Simulation summary

otherwise clean GaAs(110), reaction CH3* + H* → CH4(g) (recombinative desorption) at two bonded surface atoms (Ga-CH3 and Bi-H), 1.35 nm² cell by ωB97M-V//r²SCAN+rVV10 (remark: r2SCAN+rVV10 missed its lab check on barriers) => E_a 1.17 eV, reverse activation barrier measured from the adsorbed final state 2.10 eV